[r²SCAN+rVV10] Sr2CaSnS4 (strontium calcium tin sulfide) (space group #10): elastic constant (C44) = 46.0 GPa, elastic constant (C55) = 46.2 GPa, elastic constant (C66) = 34.7 GPa, elastic constant (C15) = -15.2 GPa, elastic constant (C25) = 14.4 GPa, elastic constant (C35) = 0.7 GPa
[r²SCAN] Mn-Ag-Au-Zn compound MnAgAuZn (space group #216): volume = 15.9 Å³/atom
[r²SCAN+rVV10] RbK4CuAs2 (rubidium potassium copper arsenide) (space group #194): mean Bader basin volume (Rb) = 30.2 Å³, mean Bader basin volume (K) = 25.6 Å³, mean Bader basin volume (Cu) = 26.2 Å³, mean Bader basin volume (As) = 52.9 Å³
[r²SCAN] YFe2Ga2B (yttrium iron gallium boride) (space group #123): colour CIELAB (L*) = 72, colour CIELAB (a*) = -1, colour CIELAB (b*) = 1, colour CIELAB (C*) = 2